DFT results

PBEsol gives ordered CaMg0.5Hg0.5 (Fm-3m) a ρ of 4.64 g/cm3 and a D(EF) of 0.72 per eV per atom.